Computed values

crystal & space group & method & remark & total magnetic moment per atom [Bohr magnetons per atom] \\
\hline
Ra4SnSe2 & I41/amd, No. 141 & DFT (r2SCAN) & - & 0.00 \\
BeTe & F-43m & hybrid DFT (HSE06) & - & 0.00 \\
Cs2Al2O(PO4)2 & P-1, No. 2 & DFT (r2SCAN) & - & 0.00 \\
MgPo & F-43m & r²SCAN+rVV10 & - & 0.00 \\
LiBeF3 & C2 & DFT (r2SCAN) & - & 0.00 \\
Li2Hf3O7 & P-1, No. 2 & hybrid DFT (HSE06) & - & 0.00 \\
NbNi4Ga3 & Im-3m, No. 229 & DFT (PBE) & - & 0.00 \\
RbNdSe2 & R-3m, No. 166 & DFT (PBE) & 4f moments left out & 0.00 \\
YCoC & P42/mmc, No. 131 & DFT (PBE) & - & 0.00 \\
K2ZrSiO5 & P63/mmc, No. 194 & DFT (r2SCAN) & - & 0.00 \\
lanthanum scandate & R-3c, No. 167 & DFT (r2SCAN) & - & 0.00 \\
SrZnPF & P4/nmm, No. 129 & r²SCAN+rVV10 & - & 0.00 \\